Simulation summary

A neutral vacancy on the N sublattice (V_N) (next to 1 In and 5 Sc) in ordered Sc0.75In0.25N (space group #65) (32-atom cell, μi = μi(pure element)) was studied in DFT-LDA (remark: doubtful: it includes the strain energy of another functional's geometry), where its formation energy equals 4.1 eV.